Formula & System & Theory & Remark & Result \\
\hline
Cu$_{2}$O(100) with 5.6 bridging OH/nm² standing in for copper's native oxide, carrying the product of the reaction O-H* + WCl$_{5}$ → O-WCl$_{4}$* + HCl & H2 adsorbed, A = 1.43 nm², P = 10 Pa & transition-state theory on HSE06-D3(BJ)//r2SCAN+rVV10 & not checked against measurements & log10 of the equilibrium fractional coverage by the intact molecule, ignoring reactions (250 °C) -10.6 \\
amorphous WO$_{3}$ surface bearing 4.1 OH groups per square nanometer, a model of the native oxide on W metal & tricarbonyl(cycloheptatriene)molybdenum adsorbed, A = 1.46 nm², P = 10 Pa & transition-state theory on rev-vdW-DF2//r2SCAN+rVV10 & not checked against measurements; one patch of a glass that a learned potential made & log10 of the equilibrium fractional coverage by the intact molecule, ignoring reactions (250 °C) -7.4 \\
4H-SiC(0001):H (one Si–H bond per topmost Si) & methoxo(methyl)bis(methylcyclopentadienyl)hafnium adsorbed, A = 0.98 nm², P = 10 Pa & transition-state theory on rev-vdW-DF2//r2SCAN+rVV10 & not checked against measurements; on the hexagonally stacked one of this polytype's two terraces & log10 of the equilibrium fractional coverage by the intact molecule, ignoring reactions (250 °C) -9.2 \\
bare ruthenium(0001) & dimethylbis(methylcyclopentadienyl)hafnium adsorbed on a full inhibitor layer of butanethiol (bound by BuSH → C4H9S* + ½ H2; 5.7 per nm²), A = 1.57 nm², P = 10 Pa & transition-state theory on optB88-vdW//r2SCAN+rVV10 & not checked against measurements; with estimated vibrations & log10 of the equilibrium fractional coverage by the intact molecule, ignoring reactions (250 °C) -7.7 \\
amorphous SiO$_{2}$ surface bearing 4.1 OH groups per nm² & Mo(CO)6 adsorbed on a full inhibitor layer of octylphosphonic acid (bound by OctPO3H2 + OH* → PC8H18O3* + H2O; 4.1 per nm²), A = 1.45 nm², P = 10 Pa & transition-state theory on r2SCAN+rVV10 & not checked against measurements; one patch of a glass that a learned potential made; the slab has a lower form; with estimated vibrations & log10 of the equilibrium fractional coverage by the intact molecule, ignoring reactions (250 °C) -8.5 \\
bare copper(111) & H2O adsorbed on a full inhibitor layer of 1,2,4-triazole (bound by triazole → C2H2N3* + ½ H2; 5.4 per nm²), A = 1.48 nm², P = 10 Pa & transition-state theory on r2SCAN+rVV10 & this method missed its lab check on layers' densities and losses; includes a rearrangement of the surface & log10 of the equilibrium fractional coverage by the intact molecule, ignoring reactions (250 °C) -9.1 \\
amorphous Ta$_{2}$O$_{5}$ at 4.7 OH per nm² with surface O-MoOCl$_{3}$* formed via O-H* + MoOCl$_{4}$ → O-MoOCl$_{3}$* + HCl & H2 adsorbed, A = 1.27 nm², P = 10 Pa & transition-state theory on optB88-vdW//r2SCAN+rVV10 & not checked against measurements; one patch of a glass that a learned potential made; the precursor's own reaction is doubtful; the slab has a lower form & log10 of the equilibrium fractional coverage by the intact molecule, ignoring reactions (250 °C) -7.6 \\
bare Co(0001) & bis(cyclopentadienyl)cobalt adsorbed on a full inhibitor layer of acetic acid (bound by AcOH → C2H3O2* + ½ H2; 6.8 per nm²), 1.47 nm² cell, gas at 10 Pa & transition-state theory on r2SCAN+rVV10 & not checked against measurements; with estimated vibrations & log10 of the equilibrium fractional coverage by the intact molecule, ignoring reactions (250 °C) -9.9 \\
a-MoO$_{3}$ surface (4.1 OH nm⁻²) representing the native oxide of molybdenum & tricarbonyl(trimethylenemethane)ruthenium adsorbed on a full inhibitor layer of butanethiol (bound by BuSH + OH* → C4H9S* + H2O; 4.1 per nm²), less one molecule per cell,, A = 1.46 nm², P = 10 Pa & transition-state theory on optB88-vdW//r2SCAN+rVV10 & not checked against measurements; one patch of a glass that a learned potential made; with estimated vibrations & log10 of the equilibrium fractional coverage by the intact molecule, ignoring reactions (250 °C) -4.3 \\
amorphous HfO$_{2}$ surface bearing 6.7 OH groups per nm² & Hf(NO3)4 adsorbed on a full inhibitor layer of butanethiol (bound by BuSH + OH* → C4H9S* + H2O; 3.3 per nm²), less one molecule per cell,, A = 1.19 nm², P = 10 Pa & transition-state theory on optB88-vdW//r2SCAN+rVV10 & not checked against measurements; one patch of a glass that a learned potential made; with estimated vibrations & log10 of the equilibrium fractional coverage by the intact molecule, ignoring reactions (250 °C) 0.0 \\
bare tungsten(110) & HfCl4 adsorbed on a full inhibitor layer of benzenethiol (bound by PhSH → C6H5S* + ½ H2; 2.0 per nm²), less one molecule per cell,, A = 1.48 nm², P = 10 Pa & transition-state theory on rev-vdW-DF2//r2SCAN+rVV10 & not checked against measurements; with estimated vibrations & log10 of the equilibrium fractional coverage by the intact molecule, ignoring reactions (250 °C) 0.0 \\
clean TiN(100) & (ethylcyclopentadienyl)(pyrrolyl)ruthenium adsorbed on a full inhibitor layer of acetic acid (bound by AcOH → C2H3O2* + ½ H2; 5.6 per nm²), A = 1.78 nm², P = 10 Pa & transition-state theory on rev-vdW-DF2//r2SCAN+rVV10 & not checked against measurements; its electronic state is in doubt; with estimated vibrations & log10 of the equilibrium fractional coverage by the intact molecule, ignoring reactions (250 °C) -10.4 \\
GaN(0001) fully covered by OH and H$_{2}$O in a 3:1 ratio, one per top Ga site & tetrakis(dimethylamido)hafnium adsorbed, A = 1.05 nm², P = 10 Pa & transition-state theory on r2SCAN+rVV10 & not checked against measurements; a lower, reacted state exists; the polar slab has an unscreened field; the slab has a lower form & log10 of the equilibrium fractional coverage by the intact molecule, ignoring reactions (250 °C) -8.9 \\
bare platinum(111) & bis(acetylacetonato)dioxomolybdenum adsorbed, A = 1.67 nm², P = 10 Pa & transition-state theory on optB88-vdW//r2SCAN+rVV10 & not checked against measurements; its electronic state is in doubt & log10 of the equilibrium fractional coverage by the intact molecule, ignoring reactions (250 °C) -2.8 \\
H/Ge(100)-(2×1) at one H per dimer atom & SiCl4 adsorbed, A = 1.28 nm², P = 10 Pa & transition-state theory on HSE06-D3(BJ)//r2SCAN+rVV10 & not checked against measurements & log10 of the equilibrium fractional coverage by the intact molecule, ignoring reactions (250 °C) -7.6 \\
amorphous Si$_{3}$N$_{4}$ with surface densities of 4.3 NH$_{2}$ and 4.3 NH per nm² & tris(methylcyclopentadienyl)yttrium adsorbed, A = 1.16 nm², P = 10 Pa & transition-state theory on HSE06-D3(BJ)//r2SCAN+rVV10 & not checked against measurements; one patch of a glass that a learned potential made; the reference surface relaxed to a lower form; the slab has a lower form & log10 of the equilibrium fractional coverage by the intact molecule, ignoring reactions (250 °C) -1.0 \\
Si(100)-(2×1), with one NH2 and one H on each dimer, and every NH2 on the same side of the row & bis(ethylcyclopentadienyl)ruthenium adsorbed on a full inhibitor layer of butanethiol (bound by BuSH + NH2* → C4H9S* + NH3; 3.4 per nm²), less one molecule per cell,, 1.18 nm² cell, gas at 10 Pa & transition-state theory on HSE06-D3(BJ)//r2SCAN+rVV10 & not checked against measurements; crowded by its periodic images; with estimated vibrations & log10 of the equilibrium fractional coverage by the intact molecule, ignoring reactions (250 °C) -3.9 \\
clean RuO$_{2}$(110) & HfCl4 adsorbed on a full inhibitor layer of aniline (bound by aniline → C6H6N* + H*; 1.7 per nm²), less one molecule per cell,, A = 1.18 nm², P = 10 Pa & transition-state theory on r2SCAN+rVV10 & not checked against measurements; r2SCAN+rVV10's magnetism here may be an artefact; with estimated vibrations & log10 of the equilibrium fractional coverage by the intact molecule, ignoring reactions (250 °C) 0.0 \\
uncovered cubic TaN(100) in a distorted form & (cyclopentadienyl)tris(dimethylamido)hafnium adsorbed, A = 1.54 nm², P = 10 Pa & transition-state theory on r2SCAN+rVV10 & not checked against measurements; a structure isn't fully relaxed; includes a rearrangement of the surface; the ideal slab's distortion is peculiar to this cell & log10 of the equilibrium fractional coverage by the intact molecule, ignoring reactions (250 °C) 0.0 \\
hydroxylated wurtzite ZnO(0001) (5.6 bridging OH/nm²) & bis(ethylcyclopentadienyl)ruthenium adsorbed on a full inhibitor layer of (dimethylamino)trimethylsilane (bound by SiMe3(NMe2) + H* → SiC3H9* + C2H7N; 2.8 per nm²), A = 1.44 nm², P = 10 Pa & transition-state theory on r2SCAN+rVV10 & not checked against measurements; the polar slab has an unscreened field; with estimated vibrations & log10 of the equilibrium fractional coverage by the intact molecule, ignoring reactions (250 °C) -10.3 \\
bare molybdenum(110) & MoO2Cl2 adsorbed on a full inhibitor layer of (dimethylamino)dimethyl(3,3,3-trifluoropropyl)silane (bound by SiMe2(C2H4CF3)(NMe2) → SiC7H15NF3* + ½ H2; 2.0 per nm²), less one molecule per cell,, A = 1.54 nm², P = 10 Pa & transition-state theory on optB88-vdW//r2SCAN+rVV10 & not checked against measurements; with estimated vibrations & log10 of the equilibrium fractional coverage by the intact molecule, ignoring reactions (400 °C) 0.0 \\
bare CoSi$_{2}$(111) slab with a Si-Co-Si top trilayer & HfCl4 adsorbed on a full inhibitor layer of butanethiol (bound by BuSH → C4H9S* + H*; 3.6 per nm²), A = 1.10 nm², P = 10 Pa & transition-state theory on rev-vdW-DF2//r2SCAN+rVV10 & not checked against measurements; with estimated vibrations & log10 of the equilibrium fractional coverage by the intact molecule, ignoring reactions (250 °C) -9.9 \\
bare (001) surface of tetragonal β-Mo$_{2}$N-type W$_{2}$N & HfCl4 adsorbed on a full inhibitor layer of (dimethylamino)trimethylsilane (bound by SiMe3(NMe2) → SiC5H14N* + ½ H2; 2.0 per nm²), less one molecule per cell,, A = 1.46 nm², P = 10 Pa & transition-state theory on r2SCAN+rVV10 & not checked against measurements; its electronic state is in doubt; the slab has a lower form; with estimated vibrations & log10 of the equilibrium fractional coverage by the intact molecule, ignoring reactions (250 °C) 0.0 \\
bare a-Al$_{2}$O$_{3}$ & tricarbonyl(trimethylenemethane)ruthenium adsorbed on a full inhibitor layer of aniline (bound by aniline → C6H6N* + H*; 2.7 per nm²), A = 1.11 nm², P = 10 Pa & transition-state theory on ωB97M-V//r2SCAN+rVV10 & not checked against measurements; one patch of a glass that a learned potential made; with estimated vibrations & log10 of the equilibrium fractional coverage by the intact molecule, ignoring reactions (250 °C) -3.7 \\